Simulation summary

HISS predicts that interstitial H in amorphous In-Ga-Zn oxide (In:Ga:Zn = 4:1:1) (mean over sites) (remark: a learned potential made the glass; leaves out levels buried in the valence band, so may be too shallow) has a filled Kohn-Sham level of H relative to the conduction band minimum (charge -1) of -2.53 eV.

HSE06 (relaxed in HSE06) gives interstitial hydrogen in amorphous indium zinc oxide (In:Zn = 2:1) (site-averaged) (remark: a learned potential made the glass; probably too shallow; leaves out levels buried in the valence band, so may be too shallow; some of its traps are shallow in r2SCAN, and may ionise in a larger cell) a filled Kohn-Sham level of H relative to the conduction band minimum (charge -1) of -1.62 eV.

HSE06 gives interstitial H in amorphous In-Ga oxide (In:Ga = 1:1) (mean over 6 sites with 2 In around the site) (remark: a learned potential made the glass; probably too shallow; leaves out levels buried in the valence band) a filled Kohn-Sham level of H relative to the conduction band minimum (charge -1) of -2.31 eV.

HSE06 predicts that interstitial H in amorphous InGaZnO4 (mean over 8 sites with 2 In around the site) (remark: a learned potential made the glass; probably too shallow; leaves out levels buried in the valence band) has a filled Kohn-Sham level of H relative to the conduction band minimum (charge -1) of -2.14 eV.